Computed values

compound & symmetry & system & functional & remark & result \\
\hline
CaAuAs(11$\bar{2}$0) surface & #186 & t$_{film}$ = 4.4 Å & HSE & - & computed E$_{gap}$ 1.05 eV \\
In$_{2}$ZrI$_{6}$ & #148 & 2D slab, number of layers: 2 & HSE & doubtful: the run may have ended in a false, metastable or unconverged electronic or spin state & computed E$_{gap}$ 1.97 eV \\
ThOHCl & #166 & 2D slab, number of layers: 2 & HSE06+D3(BJ) & doubtful & harmonic average of the effective mass of holes over crystal directions 4.498 m0 \\
CrMo$_{2}$C$_{2}$ & #12 & - & r²SCAN & - & incompressibility 258 GPa \\
tau-manganese aluminum & - & scandium replacing aluminum, 1 in every 16 substituted & HISS & - & density of states N(E) averaged over approximately E$_{F}$ ± 0.4 eV 0.339 states/eV per atom; spin polarization near E$_{F}$ -47.45 %; net magnetic moment of the simulation cell (spin only) 56.52 Bohr magnetons; highest spin magnetic moment among all atomic sites 3.874 Bohr magnetons \\
Ta$_{7}$Nb$_{5}$ & #65 & titanium replacing niobium (site 3 of 3), 1 in every 10 substituted & HSEsol & - & density of states N(E) averaged over approximately E$_{F}$ ± 0.4 eV 1.150 states/eV per atom \\
Hf$_{2}$Ru(110) surface & #123 & t$_{film}$ = 4.5 Å & vdW-DF3-opt1 & - & work function Φ 4.10 eV \\
1T'-tantalum ditelluride & - & lanthanum replacing tantalum (site 2 of 2), 11.1% La-doped & r²SCAN+D3(BJ)-ATM+SOC & doubtful: the cells may differ in a second way, such as a distortion that only some of them made, so their differences needn't come from the stated change & density of states N(E) averaged over approximately E$_{F}$ ± 0.4 eV 0.437 states/eV per atom \\
HfZrC & #156 & oxygen replacing carbon, 1 in every 9 substituted & LDA & doubtful: it includes the strain energy of another functional's geometry & substitution energy -4.13 eV \\
CdAl$_{4}$Sb$_{4}$S(11$\bar{2}$0) surface & #160 & t$_{film}$ = 8.7 Å & HSE & - & electron affinity χ 3.79 eV \\
NiAgIn$_{2}$ & #44 & - & GGA-PBEsol & - & S-wave velocity of the polycrystalline material 2.011 km/s; θ$_{D}$ from the mean sound velocity 254.7 K \\
Ti7C2N5 & C2/m & - & GGA-PBEsol & - & density of states N(E) averaged over approximately E$_{F}$ ± 0.4 eV 0.365 states/eV per atom \\